compound & space group & theory & calculated smallest direct gap [eV] \\
\hline
rhombohedral CsPt2Se3 & R-3m & HSE06@PBE & 1.712 \\